Computed values

Task: estimate the HSE06 ΔSCF on r2SCAN+rVV10 geometries result for a surface Sn atom (bonded to 5 O, and to O of the adsorbate; 1.9 Å below the adsorbate-free surface's top heavy atom) beside the adsorbed product of the step OH* + HCOOH → O2CH* + H2O on hydroxylated rutile-phase SnO2(110) with 4.7 on-top OH and 4.7 bridging OH per square nanometre (0.78 nm⁻² coverage) (remark: its lab check passed, but had no case like this; its calibration, in a metal, may not carry over; the product may have lower forms).
Answer: core-level Sn 3d5/2 binding energy (from the vacuum level of the adsorbate-free surface, calibrated to one measured line) 492.56 eV

Task: estimate the r2SCAN result for Ni on Nb's site in NbSi2 (P6222) (rich limits set by the pure elements or spontaneous vacancies, ignoring other compounds) (remark: not checked against measurements).
Answer: solution energy (Nb-rich, Ni from bulk Ni) 2.66 eV and solution energy (Si-rich, Ni from bulk Ni) 1.05 eV

Task: estimate the LAK on r2SCAN geometries result for BP:Ge (F-43m, [Ge] = 1.3×10²¹ cm⁻³, 3.12% of the B sublattice) (periodic charge-neutral doping, pristine r2SCAN lattice constants, SOC not included) (remark: not checked against measurements).
Answer: shift of the valence band edge on doping (aligned at the host's cores) -0.028 eV, spectral weight kept by the valence band edge 99 %, share of the valence band edge on Ge 2.0 %, shift of the conduction band edge on doping (aligned at the host's cores) -0.126 eV, spectral weight kept by the conduction band edge 97 % and share of the conduction band edge on Ge 4.6 %

Task: estimate the HISS + transition-state theory with r2SCAN prefactors result for F on O's site in amorphous InGaZnO4 (mean over sites) (remark: a learned potential made the glass; not checked against measurements; a lower hop is often missed; one hop doesn't show how mobile it is).
Answer: log10 of the lowest-barrier hop's rate per second (charge +1, F moves to another place, at 100 °C) -12.2, log10 of the lowest-barrier hop's rate per second (charge +1, F moves to another place, at 250 °C) -4.9 and log10 of the lowest-barrier hop's rate per second (charge +1, F moves to another place, at 400 °C) -0.8

Task: estimate the r2SCAN result for Si diffusion along the Σ17 (530)[001] symmetric tilt grain boundary in bcc W (remark: this method missed its lab check; may depend on the cell's width).
Answer: migration barrier of the pair of substitutional Si and a vacancy on W sites (along [001]) 1.97 eV

Q: What does HSE06 give for Se incorporated on the Si sublattice (SeSi) in zinc blende Si0.5Ge0.5 (an ordered alloy, charge +1, spin 1/2, about Td symmetry, nucleus: Ge with 4 Si at 2.40 Å, 6.6 Å from the atom with the most spin, mean of 12 alike)?
A: The net spin on the atom (in its Voronoi cell) is 0.001 electrons and the net s spin on the atom (in its PAW sphere) is 0.001 electrons.

Task: estimate the LAK on r2SCAN geometries result for bulk GaP (F-43m) in which 1.56% of the gallium sites are occupied by silicon (impurity density 3.9×10²⁰ cm⁻³) (periodic charge-neutral doping, pristine r2SCAN lattice constants, SOC not included) (remark: the same calculation in HSE06 missed its lab check).
Answer: calculated change in the band gap on doping (between the host-like band edges) -0.049 eV

Q: What does HSE06 + one-dimensional multiphonon theory give for B incorporated on the C sublattice next to a vacancy on the Si sublattice (BC–VSi) in 4H-carborundum (Si on h and C on k, m = 1 μB at charge +2, m = 0 μB at charge +1, q = +1 in a metastable configuration) (remark: it has rearranged away from the named sites; a lower state was found; one charge is never the lowest (negative U); the same atoms are lower as another defect; other routes probably dominate; such values missed their lab check badly, and real capture can be far faster)?
A: The direct multiphonon capture cross-section at 300 K (electron capture at charge +2) is 3.1e-22 cm², the direct multiphonon capture cross-section at 150 K (electron capture at charge +2) is 2.3e-22 cm², the direct multiphonon capture cross-section at 450 K (electron capture at charge +2) is 8.2e-22 cm², the direct multiphonon capture coefficient at 300 K (electron capture at charge +2) is 6e-15 cm³/s, the activation energy of the capture cross-section near 300 K (electron capture at charge +2) is 0.04 eV and the direct multiphonon capture cross-section at 300 K (hole capture at charge +1) is 1.1e-23 cm².

Task: estimate the r2SCAN result for an O atom (bonded to 4 In; 2.54 Å from the defect) at an O vacancy (charge +2; the missing O was bonded to 4 In; nearest metals In at 2.3 Å, In at 2.5 Å, In at 2.6 Å, In at 2.9 Å and In at 3.2 Å) in amorphous oxide with a metal composition of In:Ga:Zn = 3:2:1 (remark: not checked against measurements; a learned potential made the glass; without the cell's charged background, about 0.2 eV higher per unit of positive charge; with the core hole its sign may differ).
Answer: initial-state O 1s binding-energy shift (relative to its element's mean in the defect-free film) 0.17 eV and initial-state O 1s binding-energy shift (relative to the same atom without the defect) 0.25 eV

Q: What does rev-vdW-DF2 give for the reaction Ni(CH2CHCH2)(Cp)* → Ni(cyclo[CCHCHCHCH])(CH2CHCH2)* + H* on Al/Ni-terminated NiAl(110) precovered with 10.7 H per nm² (0.94 nm² cell) (remark: this method missed its lab check on clean surfaces' barriers)?
A: The activation barrier from the adsorbed reactant is 1.12 eV, the energy of the transition state relative to the gas-phase reactant is 0.57 eV and the energy of the transition state less that on the clean surface, both relative to the gas is 0.38 eV.

Q: What does r2SCAN give for Si on Hf's site next to interstitial O in HfO2 (Pca21) (charge +2, at a 3-fold site of O, C1 symmetry, atom: the defect's O with the longer distance to its nearest O, with 1 O, 1 Si and 2 Hf as neighbours)?
A: The single-atom (Einstein) wavenumber (stiffest axis, with all other atoms held) is 650 cm-1, the single-atom (Einstein) wavenumber (middle axis, with all other atoms held) is 590 cm-1 and the single-atom (Einstein) wavenumber (softest axis, with all other atoms held) is 383 cm-1.

Q: What does r2SCAN give for a Ga atom (bonded to 6 O; 3.83 Å from the defect) at an O vacancy holding one H (charge -1; as H on metal; the missing O was bonded to 2 Ga; nearest metals Ga at 1.9 Å, Ga at 2.3 Å, Zn at 2.6 Å, Ga at 2.9 Å and Zn at 3.0 Å) in amorphous In-Ga-Zn oxide (In:Ga:Zn = 1:4:1) (remark: such values missed their lab check; a learned potential made the glass; metals trap two of the electrons, and in HSE06 such forms are almost never as stable as charge +1; the sign means little, as η is near 1)?
A: The quadrupole coupling C_Q of ⁷¹Ga is -14.4 MHz and the field-gradient asymmetry η is 0.92.

Task: estimate the RPBE result for solute Au at the Mo(110)/bcc-Ta(110) CSL heterointerface (0.63 nm² of interface per solute atom, supercell with 9:8 surface cells, rotation angle 19.5°, in-plane strains in Ta of 1.1% and 1.1%) (remark: the same calculation in r2SCAN missed its lab check; an idealized interface, with no sites tried inside the Ta; an atom of the conductor has entered the other material).
Answer: Rice-Wang change in the work of separation per solute atom (negative if embrittling) (solute on the Mo fracture surface) -2.01 eV

Task: estimate the r2SCAN result for H trapped at a vacancy of Ti in hexagonal pentatitanium trisilicide (P63/mcm) (lowest in energy of the symmetry-distinct Ti sites, H–Ti coordination number 5).
Answer: Bader charge of H -0.67 e and Bader volume of H 8.0 Å³

Task: estimate the r2SCAN result for Te incorporated on the As sublattice next to Zn incorporated on the Ga sublattice (TeAs–ZnGa) in CuAu-I ordered In0.5Ga0.5As (P-4m2) ((001) layers occupied alternately by In and Ga (in practice a mostly random solid solution), charge q = 0) (remark: such values missed their lab check, which had only other elements; one k-point can split like atoms by about 0.3 eV).
Answer: initial-state Ga 2p binding-energy shift from the perfect crystal (one atom 3.5 Å from the defect's centre) 0.19 eV, initial-state In 3d binding-energy shift from the perfect crystal (mean over 2 atoms 3.5 Å from the defect's centre) 0.21 eV, initial-state Ga 2p binding-energy shift from the perfect crystal (mean over 2 atoms 4.3 Å from the defect's centre) -0.06 eV, initial-state In 3d binding-energy shift from the perfect crystal (one atom 4.4 Å from the defect's centre) -0.05 eV, initial-state In 3d binding-energy shift from the perfect crystal (mean over 2 atoms 5.1 Å from the defect's centre) -0.10 eV and initial-state Ga 2p binding-energy shift from the perfect crystal (one atom 5.2 Å from the defect's centre) -0.14 eV

Task: estimate the r2SCAN+rVV10 result for the reaction Si-O + H2S → Si-SH + H-O of one molecule with one Si-O bond in P-doped silica glass (PSG, atomic P/Si = 1/8, Si32P4O74 supercell) (in the activated complex for reaction at Si in 4-fold O coordination, cleaving a typical 1.62 Å bond to O that links 2 Si at an angle of 148°) (remark: the glass is a bond-switching model).
Answer: Bader charge of the attacked Si 3.18 e, Bader charge of the leaving O -1.52 e, Bader charge of the molecule's S -0.52 e and Bader charge of the transferred H 0.51 e

Task: estimate the B3LYP-D4/C-PCM result for the transition state in the aqueous oxidation of the Si-Si bond of SiH3-SiH3 (a cluster model of silicon) by H2O2 (1 further explicit water, etchant at 1 mol/L, one-step oxidation; at this point: 2 Si-O bonds form, Si-Si breaks and O-O breaks).
Answer: Si-Si distance (bond to the leaving group) 2.389 Å, magnitude of the imaginary frequency 256 cm-1, Si-O distance (forming bond) 1.933 Å and angle between the forming bond and the bond to the leaving group 78 degrees

Q: What does HSE06-D3(BJ)//r2SCAN+rVV10 give for the reaction O-GaEt2* + OH → O-GaEt(CH2CH2)* + H2O (hydrogen abstraction by a radical; following O-H* + GaEt3 → O-GaEt2* + C2H6; the grafted Ga is bonded to one O and one OH of the surface) on α-cristobalite SiO2(101) with 4.9 single silanols per nm² (1.63 nm² cell)?
A: The calculated gap of the thin slab with its surface states (before the step) is 5.45 eV, the highest occupied level of the slab (before the step, relative to vacuum) is -6.72 eV, the lowest unoccupied level of the slab (before the step, relative to vacuum) is -1.28 eV, the calculated gap of the thin slab with its surface states (after the step, with any gaseous product gone) is 3.00 eV, the highest occupied level of the slab (after the step, with any gaseous product gone, relative to vacuum) is -4.64 eV and the lowest unoccupied level of the slab (after the step, with any gaseous product gone, relative to vacuum) is -1.64 eV.

Q: What does HSE06 on r2SCAN geometries give for the O atom (of those within 4 Å) whose 1s level changes most at an O vacancy (charge +2) in amorphous In-Zn oxide (In:Zn = 2:1) (remark: such values missed their lab check; a learned potential made the glass; some sites aren't minima in HSE06; some sites include a lasting rearrangement of the glass)?
A: The size of the quadrupole coupling C_Q of ¹⁷O (mean over 35 sites) is 3.31 MHz, the size of the quadrupole coupling C_Q of ¹⁷O (lowest of 35 sites) is 1.49 MHz, the size of the quadrupole coupling C_Q of ¹⁷O (highest of 35 sites) is 6.26 MHz, the scatter (1σ) of the size of the quadrupole coupling C_Q of ¹⁷O (over 35 sites) is 1.36 MHz, the size of the quadrupole coupling C_Q of ¹⁷O (mean over the 4 sites where it's bonded to 2 In and 1 Zn) is 5.47 MHz and the size of the quadrupole coupling C_Q of ¹⁷O (mean over the 3 sites where it's bonded to 2 In and 2 Zn) is 2.24 MHz.

Q: What does LAK on r2SCAN geometries give for an In atom (bonded to 5 O; to 6 O without the defect; 2.58 Å from the defect) at interstitial H (charge +1; as a hydroxyl; nearest metals Ga at 2.2 Å, In at 2.6 Å, In at 2.6 Å, In at 2.7 Å and In at 2.7 Å) in amorphous InGaO_x (In/Ga = 3/1) (remark: such values missed their lab check, which had only other elements; a learned potential made the glass)?
A: The quadrupole coupling C_Q of ¹¹⁵In is 277 MHz.

Task: estimate the r2SCAN result for B incorporated on the Mg sublattice next to N incorporated on the O sublattice (BMg–NO) in B1 magnesium monoxide (charge 0, atom: N with 1 B at 1.41 Å and 5 Mg at 2.12 to 2.28 Å, part of the defect).
Answer: Bader charge of N (ground state) -2.29 e

Q: What does r2SCAN+rVV10 give for the reaction Ge-Ge + CH3OH → Ge-OCH3 + H-Ge of one molecule with one Ge-Ge bond in a-GeSe (at one 2.52 Å bond picked for a low transition state and for a low product, with the attacked Ge bonded to 3 Se and 1 Ge, and the leaving Ge to 2 Se and 2 Ge at angles of 96°, 102° and 140° to the bond, at the transition state) (remark: a learned potential made the glass; other bonds change too; a higher saddle may lie on the way)?
A: The Bader charge of the attacked Ge is 1.26 e, the Bader charge of the leaving Ge is 0.53 e, the Bader charge of the molecule's O is -1.17 e and the Bader charge of the transferred H is 0.21 e.

Q: What does LAK on r2SCAN geometries give for an O atom (bonded to 2 Ga and 1 Zn at 1.80 to 1.96 Å) in amorphous GaZnO_x (Ga/Zn = 1/2) (quenched structure 7, no defects) (remark: such values missed their lab check; a learned potential made the glass)?
A: The quadrupole coupling C_Q of ¹⁷O is 4.91 MHz.

Task: estimate the ωB97M-V/SMD//B3LYP-D4 result for the Si(CF3)(OH)2-OSiH3 + F⁻ Si-O bond-cleavage step in water, on a cluster model of a low-κ film or silane monolayer (microsolvated by 3 extra waters, 1 mol/L etchant, associative route) (remark: this method missed its lab check).
Answer: electronic energy of the reactant complex relative to the separated reactants -70.1 kJ/mol, electronic energy of the first transition state relative to the separated reactants (Si-F forms) -63.2 kJ/mol, electronic energy of the intermediate relative to the separated reactants (adduct) -107.2 kJ/mol, electronic energy of the second transition state relative to the separated reactants (Si-O breaks) -23.3 kJ/mol and electronic energy of the product complex relative to the separated reactants -91.6 kJ/mol